Computed values

| formula | system | method | remark | result |
|---|---|---|---|---|
| amorphous In-Ga-Zn oxide (In:Ga:Zn = 10:1:1) | In atom (bonded to 6 O at 2.07 to 2.33 Å), defect-free, quenched sample 2 | HSE06 on r²SCAN geometries | such values missed their lab check, which had only other elements; a learned potential made the glass | C_Q (e²qQ/h) of ¹¹⁵In 212 MHz |
| amorphous In-Ga-Zn oxide (In:Ga:Zn = 1:1:2) | In atom (bonded to 6 O; 3.70 Å from the defect) at an O vacancy holding one H (charge +1; as H on metal; the missing O was bonded to 1 In, 1 Ga and 2 Zn; nearest metals Zn at 1.6 Å, In at 2.0 Å, Ga at 2.5 Å, Zn at 3.1 Å and Zn at 3.3 Å) | LAK on r²SCAN geometries | such values missed their lab check, which had only other elements; a learned potential made the glass; includes a lasting rearrangement of the glass | C_Q (e²qQ/h) of ¹¹⁵In 98 MHz |
| amorphous InGaZnO_x (In/Ga/Zn molar ratio 4/2/3) | In atom (bonded to 5 O; 3.79 Å from the defect) at interstitial H (charge +1; as a hydroxyl; nearest metals Zn at 2.4 Å, In at 2.5 Å, Zn at 2.5 Å, In at 2.6 Å and In at 2.6 Å) | LAK on r²SCAN geometries | such values missed their lab check, which had only other elements; a learned potential made the glass; the sign means little, as η is near 1 | C_Q (e²qQ/h) of ¹¹⁵In -110 MHz |
| amorphous In-Ga-O with In:Ga = 3:1 | In atom (bonded to 4 O and 1 H; to 5 O without the defect; 1.86 Å from the defect) at an O vacancy holding one H (charge +1; as H on metal; the missing O was bonded to 1 In and 2 Ga; nearest metals Ga at 2.1 Å, In at 2.3 Å, Ga at 2.7 Å, Ga at 3.3 Å and In at 3.5 Å) | LAK on r²SCAN geometries | such values missed their lab check, which had only other elements; a learned potential made the glass | C_Q (e²qQ/h) of ¹¹⁵In -241 MHz |
| amorphous InGaZnO_x (In/Ga/Zn molar ratio 2/1/1) | In atom (bonded to 6 O; 3.89 Å from the defect) at an O vacancy (charge 0; the missing O was bonded to 2 In and 1 Ga; nearest metals Ga at 1.6 Å, In at 1.7 Å, In at 2.2 Å, Zn at 3.8 Å and In at 3.9 Å) | HSE06 on r²SCAN geometries | such values missed their lab check, which had only other elements; a learned potential made the glass | C_Q (e²qQ/h) of ¹¹⁵In 170 MHz |
| amorphous InGaZnO_x (In/Ga/Zn molar ratio 1/4/1) | In atom (bonded to 6 O; 3.81 Å from the defect) at an O vacancy holding two H (charge +2; as one H on metal and a hydroxyl; the missing O was bonded to 1 In and 2 Ga; nearest metals Ga at 1.6 Å, Ga at 2.0 Å, In at 2.6 Å, Ga at 3.2 Å and Ga at 3.3 Å) | LAK on r²SCAN geometries | such values missed their lab check, which had only other elements; a learned potential made the glass | C_Q (e²qQ/h) of ¹¹⁵In -194 MHz |
| amorphous InGaZnO₄ cooled from the melt at 270 K/ps | In atom (bonded to 5 O; 3.36 Å from the defect) at an O vacancy holding one H (charge -1; as H on metal; the missing O was bonded to 2 In and 2 Zn; nearest metals Zn at 1.8 Å, In at 2.1 Å, Zn at 2.1 Å, In at 2.4 Å and Ga at 3.3 Å) | r2SCAN | such values missed their lab check, which had only other elements; a learned potential made the glass; it may ionize in a larger cell; metals trap two of the electrons, and in HSE06 such forms are almost never as stable as charge +1 | C_Q (e²qQ/h) of ¹¹⁵In 265 MHz; quadrupolar asymmetry parameter ηQ 0.87 |
| amorphous InGaZnO_x (In/Ga/Zn molar ratio 3/1/2) | In atom (bonded to 6 O at 2.05 to 2.30 Å), defect-free, melt-quenched sample 2 | r²SCAN with semicore states | such values missed their lab check, which had only other elements; a learned potential made the glass | C_Q (e²qQ/h) of ¹¹⁵In -248 MHz |